Simulation summary

According to harmonic transition-state theory on RPBE//rev-vdW-DF2, the reaction Ru(MeCp)2* → Ru(cyclo[C(CH2)CHCHCHCH])(MeCp)* + H* on Ru(0001) precovered with 1.3 (MeCp) per nm² (1.59 nm² of surface per periodic cell) (remark: any barrier to entering the layer is left out; may be too fast, as any rise to the separated fragments isn't counted) has a base-10 logarithm of the reaction probability per incident gas molecule at 300 °C, if not blocked by the layer of -18.2.
According to harmonic transition-state theory on rev-vdW-DF2, the reaction CH3CH2OH* → CH3CHOH* + H* on Mo(110) precovered with 2.3 acac per nm² (1.75 nm² cell, acac: acetylacetonate) (remark: this method missed its lab check on clean surfaces' barriers; the layer has a lower arrangement that the search missed; any barrier to entering the layer is left out) has a base-10 logarithm of the reaction probability per incident gas molecule at 300 °C, if not blocked by the layer of -5.0.